DFT results

Calculations on BeCdS2 in #122 with r2SCAN yield a static permittivity of 8.9. Calculations on Co4Mn3Si in #166 with r2SCAN yield a volume of 11.2 Å³ per atom. Calculations on CrF3 in R-3c with Boltzmann equation in r²SCAN+U yield a share of the lattice thermal conductivity that is tunnelling between modes at 300 K by the Boltzmann equation in r2SCAN+U of 2.77 % and a mean width of the phonons, as a share of their frequency, at 300 K by the Boltzmann equation in r2SCAN+U of 1.15 %. Calculations on Hf4IrNi(310) surface in #97 with r2SCAN yield a work function of 3.86 eV. With Meep, on PBEsol, we obtain for Sb2SrZn2 in #164 (gap: HSE06, wavelength: 365, period: 100, width: 30, height: 150) a wire-grid extinction ratio at 365 nm of 37.5 dB and a wire-grid transmittance at 365 nm of 65 %. Calculations on AgCdCuSiTe4 in #82 with r2SCAN yield a net moment of 0.00 μB per atom. Calculations on Y10Ge3Si3 in P-62m with r2SCAN yield a net moment of 0.00 μB per atom. With r2SCAN, we obtain for CoIn6O12 in #148 an energy of formation of -1.50 eV per atom. With r2SCAN, we obtain for CoPd3Sc4 in #229 a net moment of 0.13 μB per atom. With HSE06, we obtain for α-Ca2O4Si in #164 a calculated band gap of 5.11 eV. With r²SCAN+U, we obtain for HfV2O6 in C2/m a calculated least direct gap of 1.46 eV and a calculated band gap with spin-orbit coupling of 1.41 eV. Calculations on BiO3Y in #161 with r2SCAN yield an electronic permittivity by r2SCAN of 4.72. Calculations on Sn2TeI2 in R-3m with HSE06+D3 yield a calculated least direct gap of 1.13 eV, a density of 5.80 g/cm³ and an energy above competing phases of 21 meV/atom. With r2SCAN, we obtain for Cl8TlV2 in #2 a calculated band gap of 0.00 eV. With Boltzmann equation in r²SCAN, we obtain for AuF6Sb in #148 (temperature: 300) a mean width of the phonons, as a share of their frequency, in r2SCAN at 300 K of 47.7 %. Calculations on InNbO4 in #13 with the Bethe-Salpeter equation for an X-ray absorption spectrum (on r²SCAN's bands) yield a cross-section at the first peak of the O K edge by the Bethe-Salpeter equation of 2.00 Mb.